the gas-phase ligand exchange Co(acac)2 + SiH2I2 → Co(acac)I + SiH2IOC(CH3)(CHC(CH3)(O)) (acac: acetylacetonate) was studied in ωB97M-V//ωB97X-D3(BJ), where its quantum tunnelling correction factor at 100 °C from the Eckart model for the highest transition state equals 1, its quantum tunnelling correction factor at 200 °C from the Eckart model for the highest transition state equals 1, its quantum tunnelling correction factor at 300 °C from the Eckart model for the highest transition state equals 1 and its quantum tunnelling correction factor at 400 °C from the Eckart model for the highest transition state equals 1.
the gas-phase addition Mo((CH3)3CN)2Cl2 + SiH4 → MoH(SiH3NC(CH3)3)((CH3)3CN)Cl2 was studied in ωB97M-V//ωB97X-D3(BJ), where its quantum tunnelling correction factor at 100 °C from the Eckart model for the highest transition state equals 1, its quantum tunnelling correction factor at 200 °C from the Eckart model for the highest transition state equals 1, its quantum tunnelling correction factor at 300 °C from the Eckart model for the highest transition state equals 1 and its quantum tunnelling correction factor at 400 °C from the Eckart model for the highest transition state equals 1.